Q: What does phonons alone in r2SCAN, at 300 K give for CaY2Se3 (space group P-3m1)?
A: The conduction-electron mean free path at 300 K calculated with r2SCAN plus any correction for spin-orbit interaction is 4.4 nm and the ρph(300 K) from r2SCAN with any SOC correction is 71.89 μΩ cm.

Task: estimate the the Boltzmann equation for a metal (on r2SCAN's electron-phonon coupling, with PBEsol's spin-orbit correction) result for Ti10In3Sb3 (space group P-62m).
Answer: conduction-electron mean free path at 300 K calculated with r2SCAN plus any correction for spin-orbit interaction 2.9 nm, ρph(300 K) from r2SCAN with any SOC correction 109.98 μΩ cm, r2SCAN resistivity of a square wire of width 8 nm at 300 K, including any spin-orbit correction 67.1 μΩ cm, Drude relaxation time at 300 K 12.6 fs, ρ_max/ρ_min over directions (r2SCAN, SOC-corrected where applicable) 3.45 and phonon-limited resistivity at 300 K along the most conductive direction (r2SCAN, with any spin-orbit correction) 57.89 μΩ cm

Task: estimate the phonons alone in r2SCAN, at 300 K result for Li2Pd2Si (space group Fddd).
Answer: conduction-electron mean free path at 300 K calculated with r2SCAN plus any correction for spin-orbit interaction 11.1 nm and ρph(300 K) from r2SCAN with any SOC correction 15.38 μΩ cm

Q: What does the Boltzmann equation for a metal (on r2SCAN's electron-phonon coupling, with PBEsol's spin-orbit correction) give for ditantalum nitride (space group P-31m)?
A: The conduction-electron mean free path at 300 K calculated with r2SCAN plus any correction for spin-orbit interaction is 5.4 nm, the ρph(300 K) from r2SCAN with any SOC correction is 32.83 μΩ cm, the r2SCAN resistivity of a square wire of width 8 nm at 300 K, including any spin-orbit correction is 29.3 μΩ cm, the Drude relaxation time at 300 K (r2SCAN, with any spin-orbit correction) is 9.9 fs, the resistivity anisotropy ρ_max/ρ_min is 2.26 and the smallest principal value of the phonon-limited resistivity tensor at 300 K is 20.62 μΩ cm.

Q: What does phonons alone in r2SCAN, at 300 K give for Zr6N5 (space group C2/m)?
A: The conduction-electron mean free path at 300 K calculated with r2SCAN plus any correction for spin-orbit interaction is 4.2 nm and the ρph(300 K) is 42.48 μΩ cm.

Task: estimate the phonons alone in r2SCAN, at 300 K result for Na8Sr (space group I4/mmm).
Answer: conduction-electron mean free path at 300 K calculated with r2SCAN plus any correction for spin-orbit interaction 25.0 nm and ρph(300 K) from r2SCAN with any SOC correction 7.45 μΩ cm

Task: estimate the phonons alone in r2SCAN, at 300 K result for V4Si2C (space group Pbam).
Answer: conduction-electron mean free path at 300 K calculated with r2SCAN plus any correction for spin-orbit interaction 4.1 nm and ρph(300 K) 43.44 μΩ cm

Q: What does the Boltzmann equation for a metal (on r2SCAN's electron-phonon coupling, with PBEsol's spin-orbit correction) give for Pb5Te6 (space group C2/m)?
A: The conduction-electron mean free path at 300 K calculated with r2SCAN plus any correction for spin-orbit interaction is 1.3 nm, the ρph(300 K) from r2SCAN with any SOC correction is 264.38 μΩ cm, the r2SCAN resistivity of a square wire of width 8 nm at 300 K, including any spin-orbit correction is 289.3 μΩ cm, the Drude relaxation time at 300 K is 3.9 fs, the ρ_max/ρ_min over directions (r2SCAN, SOC-corrected where applicable) is 1.30 and the phonon-limited resistivity at 300 K along the most conductive direction (r2SCAN, with any spin-orbit correction) is 233.75 μΩ cm.

Task: estimate the phonons alone in r2SCAN, at 300 K result for Al2Ti5N3 (space group R-3m).
Answer: conduction-electron mean free path at 300 K calculated with r2SCAN plus any correction for spin-orbit interaction 5.1 nm and ρph(300 K) 42.89 μΩ cm

Task: estimate the phonons alone in r2SCAN, at 300 K result for Nb2MoB2 (space group P4/mbm).
Answer: conduction-electron mean free path at 300 K calculated with r2SCAN plus any correction for spin-orbit interaction 11.8 nm and ρph(300 K) from r2SCAN with any SOC correction 19.51 μΩ cm

Q: What does the Boltzmann equation for a metal (on r2SCAN's electron-phonon coupling, with PBEsol's spin-orbit correction) give for TaGe (space group P213)?
A: The conduction-electron mean free path at 300 K calculated with r2SCAN plus any correction for spin-orbit interaction is 8.0 nm, the ρph(300 K) from r2SCAN with any SOC correction is 22.99 μΩ cm, the r2SCAN resistivity of a square wire of width 8 nm at 300 K, including any spin-orbit correction is 46.6 μΩ cm, the Drude relaxation time at 300 K is 12.5 fs, the ρ_max/ρ_min over directions (r2SCAN, SOC-corrected where applicable) is 1.00 and the phonon-limited resistivity at 300 K along the most conductive direction (r2SCAN, with any spin-orbit correction) is 22.99 μΩ cm.

Task: estimate the phonons alone in r2SCAN, at 300 K result for Zr3Tc2In (space group P4/mmm).
Answer: conduction-electron mean free path at 300 K calculated with r2SCAN plus any correction for spin-orbit interaction 8.1 nm and ρph(300 K) from r2SCAN with any SOC correction 22.55 μΩ cm

Q: What does phonons alone in r2SCAN, at 300 K give for Ba2NiSi3 (space group P-62m)?
A: The conduction-electron mean free path at 300 K calculated with r2SCAN plus any correction for spin-orbit interaction is 5.1 nm and the ρph(300 K) from r2SCAN with any SOC correction is 52.71 μΩ cm.

Q: What does the Boltzmann equation for a metal (on r2SCAN's electron-phonon coupling, with PBEsol's spin-orbit correction) give for hafnium silicon telluride (space group P4/nmm)?
A: The conduction-electron mean free path at 300 K calculated with r2SCAN plus any correction for spin-orbit interaction is 15.9 nm, the ρph(300 K) from r2SCAN with any SOC correction is 18.71 μΩ cm, the r2SCAN resistivity of a square wire of width 8 nm at 300 K, including any spin-orbit correction is 32.3 μΩ cm, the Drude relaxation time at 300 K (r2SCAN, with any spin-orbit correction) is 21.7 fs, the resistivity anisotropy ρ_max/ρ_min is 17.82 and the smallest principal value of the phonon-limited resistivity tensor at 300 K is 12.83 μΩ cm.

When W (Im-3m) is measured, the resistivity is 5.3 μΩ cm (bcc, 273 K).
Task: estimate the the Boltzmann equation for a metal (on r2SCAN's electron-phonon coupling, with PBEsol's spin-orbit correction) result for body-centered cubic tungsten.
Answer: conduction-electron mean free path at 300 K calculated with r2SCAN plus any correction for spin-orbit interaction 22.0 nm, ρph(300 K) 5.21 μΩ cm, r2SCAN resistivity of a square wire of width 8 nm at 300 K, including any spin-orbit correction 19.9 μΩ cm, Drude relaxation time at 300 K (r2SCAN, with any spin-orbit correction) 20.5 fs, ρ_max/ρ_min over directions (r2SCAN, SOC-corrected where applicable) 1.00 and phonon-limited resistivity at 300 K along the most conductive direction (r2SCAN, with any spin-orbit correction) 5.21 μΩ cm

Task: estimate the the Boltzmann equation for a metal (on r2SCAN's electron-phonon coupling, with PBEsol's spin-orbit correction) result for Hf3AsN (space group Cmcm).
Answer: conduction-electron mean free path at 300 K calculated with r2SCAN plus any correction for spin-orbit interaction 8.3 nm, ρph(300 K) from r2SCAN with any SOC correction 37.26 μΩ cm, r2SCAN resistivity of a square wire of width 8 nm at 300 K, including any spin-orbit correction 48.9 μΩ cm, Drude relaxation time at 300 K 14.5 fs, ρ_max/ρ_min over directions (r2SCAN, SOC-corrected where applicable) 2.82 and phonon-limited resistivity at 300 K along the most conductive direction (r2SCAN, with any spin-orbit correction) 27.42 μΩ cm